Compound; Space group; Case; Theory; Remark; Top optical phonon [cm⁻¹]; lab value
MgCuN; F-43m; -; PET-OMat-S (machine-learned potential); without LO-TO splitting; 338; -
cubic vanadium(IV) carbide; -; ε_biax = +2% in the (001) plane, all other strains zero; GFN1-xTB (tight binding); without LO-TO splitting; 431; -
Ba2TiPbO6; Fm-3m; -; MACE-MPA-0 (machine-learned potential); without LO-TO splitting; 691; -
strontium zirconium trioxide (SrZrO3); Pm-3m; at 5 GPa; DFT-PBE; without LO-TO splitting; 582; -
Ga5AlAs6; Pm; -; GFN1-xTB (tight binding); without LO-TO splitting; 322; -
WNbMo2; P2/m; -; SevenNet-l3i5 (machine-learned potential); without LO-TO splitting; 219; -
Ga3AlSb4; P3m1; -; DFT-PBE; without LO-TO splitting; 308; -
SiGe3; P-4m2; (001) biaxial strain, ε = +3.6%; DFT-PBE; without LO-TO splitting; 360; -
B2 TaMo; -; strained +5.4% in shear between [001] and [110]; PET-OMat-S (machine-learned potential); without LO-TO splitting; 227; -
TaWMoN3; R3; +1.5% biaxial strain in the (0001) plane, other dimensions held; PET-MAD-S 1.6 (machine-learned potential); without LO-TO splitting; 488; -
Li2TaNbO6; Fm-3m; -; DFT-PBEsol; without LO-TO splitting; 977; -
gray elemental selenium; -; (0001) biaxial strain, ε = +2%; MACE-MPA-0+D3(BJ) (machine-learned potential); without LO-TO splitting; 212; unstrained Se (trigonal selenium, P3121): highest zone-centre phonon = 237 cm⁻¹ (single crystal, A1, Raman)